Calculated properties

Crystal, Method, Remark, log10 of the rate constant of the forward reaction in s⁻¹ at 200 °C, log10 of the rate constant of the forward reaction in s⁻¹ at 300 °C, log10 of the rate constant of the forward reaction in s⁻¹ at 400 °C, "log10 kb (s⁻¹ per site, unit coverages) at 300 °C"
transfer of one hydrogen atom from adsorbed MoO2(NH) to the Mo/N-terminated β-Mo2N(001) surface to leave adsorbed MoO2N, harmonic transition-state theory on r2SCAN+rVV10//rev-vdW-DF2, the same calculation in rev-vdW-DF2 missed its lab check on barriers, 0.8, 3.0, 4.5, 1.9